Simulation summary

H-passivated Si0.5Ge0.5(001)-2×1, except at the reaction site, pseudomorphic to Si with −2.0% in-plane strain, reaction Si2H6(g) → SiH3* + SiH3* (dissociative adsorption; SiH3 goes to the Si atom and SiH3 to the Ge atom) at the two atoms of one dimer (bare Si and bare Ge), surface supercell of 2.36 nm²
functional: transition-state theory on HSE06-D3(BJ)//r2SCAN+rVV10 with a ωB97M-V cluster correction
remark: r2SCAN+rVV10 missed its lab check on barriers; one random arrangement of the alloy
lg(r/s⁻¹) per free surface site, gas → TS, 1 Torr, 400 °C: -1.0
lg(r/s⁻¹) per free surface site, gas → TS, 1 Torr, 600 °C: -0.3
lg(r/s⁻¹) per free surface site, gas → TS, 1 Torr, 800 °C: 0.2
lg(r/s⁻¹) per free surface site, gas → TS, 1 Torr, 1000 °C: 0.6
common logarithm of the rate constant in s⁻¹ for the adsorbed reactant to cross the barrier at 400 °C: 5.1
common logarithm of the rate constant in s⁻¹ for the adsorbed reactant to cross the barrier at 600 °C: 6.8

a-In-Zn-O (cation ratio In:Zn = 1:2), Zn atom (neighbours O at 1.93, 2.03, 2.05 and 2.10 Å; H at 1.76 Å; nearest metal In at 3.02 Å; 1.76 Å from the defect) at interstitial H (charge 0; as H on metal; nearest metals Zn at 1.8 Å, Zn at 1.8 Å, In at 3.0 Å, In at 3.1 Å and Zn at 3.2 Å)
functional: DFT-r2SCAN
remark: a learned potential made the glass; the structure isn't a minimum in HSE06; this form is never the stable one in HSE06
s-like net spin within the atom's PAW radius: -0.008 electrons
α minus β p-electron population in the atom's PAW sphere: 0.000 electrons
local d spin magnetization in the PAW sphere: 0.070 electrons

α-Al2O3 (space group R-3c), In on Al's site, charge +1, spin 1/2, about C1 symmetry
functional: DD-PBE0 on HSE06 geometries
total net spin on aluminum atoms: -0.03 electrons
total net spin on indium atoms: 0.00 electrons
total net spin on oxygen atoms: 1.02 electrons

amorphous In-Ga-Zn oxide (In:Ga:Zn = 1:1:4), Ga atom (bonded to 4 O; 2.42 Å from the defect) at an O vacancy (charge +2; the missing O was bonded to 1 Ga and 3 Zn; nearest metals Zn at 2.2 Å, Zn at 2.4 Å, Ga at 2.4 Å, Zn at 2.6 Å and Ga at 3.1 Å)
functional: DFT-r2SCAN
remark: such values missed their lab check; a learned potential made the glass
⁷¹Ga quadrupole coupling C_Q (eQV_zz/h): 24.1 MHz
EFG asymmetry parameter η: 0.36

protonation of adsorbed acac by NH3* to form Hacac* and NH2* on Ru(0001), Hacac: acetylacetone (enol), acac: acetylacetonate
functional: harmonic transition-state theory on optB88-vdW//rev-vdW-DF2
remark: the same calculation in rev-vdW-DF2 missed its lab check on barriers; a lower minimum lies just before the saddle
log10 of the forward rate coefficient in s⁻¹ per surface site at 200 °C, for unit coverages of the reactants: 1.7
log10 of the forward rate coefficient in s⁻¹ per surface site at 300 °C, for unit coverages of the reactants: 3.5
log10 of the forward rate coefficient in s⁻¹ per surface site at 400 °C, for unit coverages of the reactants: 4.8

monoclinic HfO2 of space group P21/c with a cation-site Ce fraction of 6.25%, dopants filling adjacent cation planes in sequence normal to the polar phase's b axis, no applied stress or strain, modeled with a Hf30Ce2O64 cell
functional: DFT-r2SCAN
remark: not checked against measurements
direction-averaged optical permittivity: 4.68

the gas-phase reaction GeMe3(OtBu) → GeMe3 + OtBu
functional: a collision-limit estimate on CCSD(T)//PBE0-D3(BJ)
remark: not checked against measurements
log10 of an upper bound on the high-pressure rate constant in s⁻¹ at 200 °C: -24.8
log10 of an upper bound on the high-pressure rate constant in s⁻¹ at 300 °C: -17.0
log10 of an upper bound on the high-pressure rate constant in s⁻¹ at 400 °C: -11.6

neutral aqueous hydrolysis of Ga(OH)2(H2O)–AsH2 (a cluster mimicking GaAs) at the Ga–As bond, no further explicit waters, etchant at 1 mol/L, hydrolysis
functional: ωB97M-V/SMD//B3LYP-D4
remark: this method missed its lab check; includes the metal's uptake of water; the metal may hold too few waters
complexation free energy at 25 °C (reactant complex minus separated reactants): 7.5 kJ mol⁻¹
Gibbs energy of the first transition state relative to the separated reactants (2 H transfers, 25 °C): 98.1 kJ/mol
relative Gibbs free energy of the intermediate at 25 °C (bond not yet cleaved, nothing new on the metal centre apart from water, separated reactants = 0): 27.1 kJ mol⁻¹
relative Gibbs energy of the post-reaction complex (25 °C, separated reactants as zero): 17.8 kJ mol⁻¹

the reaction CH2C(O)CHC(CH2)O* → CH2C(O)CHC(CH)O* + H* on Rh(111) precovered with 3.0 I per nm², 1.01 nm² cell
functional: optB88-vdW//rev-vdW-DF2
remark: the same calculation in rev-vdW-DF2 missed its lab check on clean surfaces' barriers
forward barrier Ea,fwd, referenced to the adsorbed reactant: 1.12 eV
activation barrier for the back reaction starting from separately adsorbed products: 0.65 eV
change in apparent activation energy relative to the clean surface, both measured from the gas phase: 0.17 eV

H_i in a-In-Ga-Zn-O (In:Ga:Zn = 3:1:1), mean over 8 sites with 1 In + 1 Zn around the site, Fermi level at the conduction band minimum, against ½H2
functional: DFT-HSE06
remark: a learned potential made the glass; not checked against measurements
energy of formation at charge -1, taking only the hydride form for charge -1: 1.45 eV

the reaction AlHF* → AlF* + H* on Al-terminated RuAl(100)
functional: optB88-vdW//rev-vdW-DF2
remark: this method puts whole depositions too far uphill
reaction energy E_rxn, non-interacting separate adsorbates: 0.56 eV

bare Co(0001), reaction Hf(NMe2)4 → C8H23HfN4* + H* (by C-H scission; Hf(NMe2)4 = tetrakis(dimethylamido)hafnium) at a full inhibitor layer of aniline (bound by aniline → C6H6N* + ½ H2; 2.0 per nm²), less one molecule per cell,, 1.47 nm² cell
functional: rev-vdW-DF2//r2SCAN+rVV10
remark: not checked against measurements; no path to this product was searched
ΔEr for forming the adsorbed products from the non-interacting reactants: -1.39 eV

amorphous InGaZnO_x (In/Ga/Zn molar ratio 1/3/6), O vacancy holding one H (charge 0; as H on metal; the missing O was bonded to 1 Ga and 3 Zn; nearest metals Ga at 1.8 Å, Zn at 2.0 Å, Zn at 2.0 Å, Zn at 2.6 Å and In at 3.3 Å)
functional: DFT-r2SCAN
remark: not checked against measurements; a learned potential made the glass; this form is never the stable one in HSE06
standard deviation of the complete electron paramagnetic resonance line shape from hyperfine coupling to indium, gallium and hydrogen nuclei: 85.3 mT
standard deviation of the full EPR spectrum due to In, Ga and H hyperfine splittings excluding the largest-contributing nucleus: 6.2 mT
spin-density participation ratio normalised to a cell of about 150 atoms: 0.045

surface reaction CH2OH* → CHOH* + H* on the Si-terminated IrSi(011) surface (axes b < a < c)
functional: r2SCAN+rVV10//rev-vdW-DF2
remark: the same calculation in rev-vdW-DF2 missed its lab check
forward barrier Ea,fwd, referenced to the adsorbed reactant: 0.66 eV

amorphous form of Ga2O3, O atom (bonded to 2 Ga at 1.77 to 1.80 Å), quenched structure 1, no defects
functional: r2SCAN with semicore states
remark: such values missed their lab check; a learned potential made the glass
¹⁷O quadrupolar coupling constant C_Q: -7.38 MHz

the gas-phase dissociative electron attachment e⁻ + W(CO)4(OH2) → W(CO)4⁻ + H2O
functional: ωB97M-V//ωB97X-D3(BJ)
remark: not checked against measurements
thermochemical threshold at 0 K: -0.70 eV